[DFT-HSE06] GaN with SiO2 films on its polar faces, Ga atom (bonded to 4 N at 1.90 to 1.93 Å; 1.9 Å from the defect's centre; 1.5 Å into the GaN from the interface at the N face (000-1) of GaN) at an N dangling bond (backed by three Ga) (charge 0; spin moment 1 μB; 1.0 Å into the GaN from the interface at the N face (000-1) of GaN) in a stack (remark: one small model of the interface): IAO atomic charge of gallium in the electronic ground state = 0.87 e